crystalline Ti3NbN4 in contact with a-HfSiO4, with 4.5 O/nm² at the interface by r2SCAN meta-GGA (remark: a learned potential made the glass; this method failed its lab check) => EWF 5.497 eV
a-Al0.6Mg0.4O1.3 on a GaN substrate by r2SCAN with hybrid band edges (remark: a learned potential made the glass; this method failed a lab check: barrier for electrons) => conduction band offset (CBO, barrier for electrons) 1.781 eV
NaScO2(10-14) deposited on MnTe(10-10) by r2SCAN+rVV10 with HSE06 band edges => VBO (NaScO2 relative to MnTe) -0.75 eV, CBO (NaScO2 relative to MnTe) 3.97 eV
Ac(100) on top of La4Ti3O12(10-14) by r2SCAN+rVV10 => shortest distance across the interface 2.39 Å, interface dipole 0.87 eV